Simulation summary

r2SCAN predicts that K5CuSb2 [R-3m] has a net magnetization of 0.0 Bohr magnetons per atom.
HSE06 gives Mo2Ca3O7 [Cmc21] a computed band gap of 1.6 eV.
r2SCAN predicts that a neutral C vacancy defect in TaZr2C2 [C2/c] has a change in net magnetic moment per vacancy of 0.00 μB.
HSE06 predicts that Ag2HgSiSeS3 [Cm] has a computed direct band gap of 1.59 eV.
r²SCAN, against HSE06's band edges predicts that Mg vacancy in MgSiO3 [Pbcn] has a trap depth of the deepest defect level, relative to the nearest band edge of 2.90 eV.
r²SCAN+rVV10 predicts that SnIn2Te [I-42d] has a K0 of 39 GPa.
Experimentally, SiTe (amorphous) has an optical gap of 1.24 eV (mobility edge to mobility edge transition, pump-probe reflectivity). HSE06 gives silicon monotelluride [R3m] a computed band gap of 0.2 eV.
HSE06 gives barium pyroarsenate [P-1] a computed direct band gap of 5.61 eV.
a fit to the RPA's screening (on r²SCAN's bands) predicts that AlCdAsSe [R3m] has a screening parameter of 1.18 Å⁻¹.
r2SCAN gives NdThCo4 [Pmmm] an average formation energy E_f for a vacancy set of 1.79 eV.
r2SCAN predicts that W2Ta [Fmmm] has a mean atomic volume of 16 Å³ per atom.
r²SCANh gives Ba2Ge2Se5 [Pnma] a mean atomic volume of 30 Å³ per atom.
HSE06 gives Ag16Ge7O20(CO4) [P1] a computed band gap of 1.6 eV.
r2SCAN gives the Ni interstitial in AuHf4C2N [R-3m] a binding energy of a single interstitial Ni atom of -0.75 eV, a ΔV on adding one Ni atom of 8.2 Å3 and a ΔM_tot of the cell on adding one Ni atom of 0.00 μB.
r²SCAN+rVV10 predicts that Cs2S3 [Cmc21] has a formation enthalpy of -1.0 eV atom⁻¹.
r2SCAN gives the (10-12) surface of Ho3P2Se [P-3m1] a r²SCAN ΔE_ads(H) of 0.19 eV, a r²SCAN adsorption energy of NH2 of -0.67 eV and a difference in adsorption energy (H minus NH2) at the r2SCAN level of 0.86 eV.
r²SCAN+U, scaled to measurement gives LiCaGaN2 [P21/c] a Mn²⁺ luminescence energy from r2SCAN+U of 1.93 eV.
r2SCAN predicts that Mg11Cu4In9 [Cmmm] has a formation enthalpy of -0.1 eV atom⁻¹.
RPBE gives the (201) face of FeV2B2 [P4/mbm] a N adsorption energy (RPBE) of -1.23 eV.
r2SCAN gives Mg3Ag4 [R-3] a net magnetization of 0.0 Bohr magnetons per atom.
r²SCAN+U gives TiMn9Li5O20 [P1] a maximum magnetic moment on an individual atom of 3.33 μB, a volume magnetization μ0M of 0.00 T, an absolute DOS spin polarization at EF of 30 % and an energy advantage of parallel spin alignment over the best alternative arrangement of -14 meV per magnetic atom.
r2SCAN predicts that the (001) face of ZrHf4C4 [C2/m] (slab: large) has a r²SCAN ΔE_ads(F) of -3.439 eV.
r2SCAN gives In2ZnAg2S5 [C2221] a K0 of 63 GPa.
r2SCAN gives the (31-1) face of Lu5Te7 [C2/m] a workfunction of 3.4 eV.
r2SCAN predicts that Ga5CoSm [P4/mmm] has a theoretical density of 7.62 g cm⁻³, a formation energy with respect to competing phases of 8 meV atom⁻¹ and a density of states at the Fermi level of 0.26 per eV per atom.
r2SCAN predicts that the (100) surface of La2Cu7Ga3 [P2/m] has a specific surface energy of 1.3 J/m2.
r²SCAN+rVV10 predicts that the (-111) face of Ti4Ca4O11 [P1] has a specific surface energy of 1.4 J/m2.
r2SCAN predicts that Ga3Ba3N5 [C2/c] has a K0 of 85 GPa.
r2SCAN gives TiV2Se4 [C2/m] a K0 of 72 GPa.
r2SCAN gives Sc4N [Pm-3m] (spin polarization neglected) a formation enthalpy of -0.7 eV atom⁻¹.
r²SCAN (on a learned potential's structures, which DFT didn't relax again where its forces were small, with any size correction from that potential's own relaxations) gives GaOF [P41212] (ion: Cu, by: interstitial, directions: 1) a migration energy Em of Cu_i along the easiest route of 0.069 eV.
the study of adsorption in BEEF-vdW (on RPBE's structures) predicts that the (010) face of Al4NiY [Cmcm] (slab: large) has a BEEF-vdW ensemble spread of the Cl* binding energy of 0.30 eV.